AlMnSbS (R3m) by r2SCAN (remark: not the ground state) => density ρ 3.792 g/cm3, average nearest-neighbor distance ⟨d$_{NN}$⟩ 2.444 Å, cell length a 4.220 Å, unit cell dimension c 20.08 Å, ⟨d⟩ from the Mn site to its 4 NNs 2.581 Å
SnMgAs$_2$O$_8$ (C2/m) by HSE06 => density ρ 4.680 g/cm3, average nearest-neighbor distance ⟨d$_{NN}$⟩ 1.733 Å, cell length a 8.209 Å, unit cell dimension b 5.497 Å, unit cell dimension c 6.620 Å, conventional-cell β 91.42 °
Au$_2$InSb (P2$_1$/m), P21/m site ordering, fraction of unlike pairs = 40% by r2SCAN => density ρ 11.88 g/cm3, average nearest-neighbor distance ⟨d$_{NN}$⟩ 2.777 Å
PbBa (P$\bar{1}$) by r2SCAN => density ρ 7.463 g/cm3, average nearest-neighbor distance ⟨d$_{NN}$⟩ 3.404 Å, cell length a 6.389 Å, unit cell dimension b 7.383 Å, unit cell dimension c 7.387 Å, ⟨d⟩ from the Pb site to its 2 NNs 3.268 Å
CoSi$_2$ (Pnnm) by r2SCAN => density ρ 4.857 g/cm3, average nearest-neighbor distance ⟨d$_{NN}$⟩ 2.273 Å, cell length a 5.394 Å, unit cell dimension b 5.602 Å, unit cell dimension c 2.605 Å, closest interatomic contact involving cobalt 2.273 Å; vs observed: CoSi2 (Fm-3m): density = 4.9 g/cm³ (300 K)
Nb$_3$TaRb$_4$N$_8$ (P$\bar{4}$) by r2SCAN => density ρ 4.835 g/cm3, average nearest-neighbor distance ⟨d$_{NN}$⟩ 2.219 Å, cell length a 6.013 Å, unit cell dimension c 8.679 Å, ⟨d⟩ from the Rb site to its 4 NNs 3.074 Å
Ag$_3$PtZn (Cm) by r2SCAN => density ρ 12.00 g/cm3, average nearest-neighbor distance ⟨d$_{NN}$⟩ 2.701 Å, cell length a 8.729 Å, unit cell dimension b 12.42 Å, unit cell dimension c 6.245 Å, conventional-cell β 134.3 °
PdCuRu$_{10}$ (P$\bar{6}$m2) by PBEsol => density ρ 12.27 g/cm3, average nearest-neighbor distance ⟨d$_{NN}$⟩ 2.601 Å, cell length a 2.688 Å, unit cell dimension c 25.55 Å, ⟨d⟩ from the Ru site to its 12 NNs 2.656 Å